At the HSE06 on r2SCAN+rVV10 geometries level, wurtzite-type GaN with indium substituted on 16.7% of the cation sites (ε = -1% (biaxial), (0001) film, Ga40In8N48 SQS supercell, collective wurtzite-to-wurtzite inversion via the layered-hexagonal geometry) (remark: not checked against measurements) shows a polarization switching barrier of 596.6 meV per formula unit.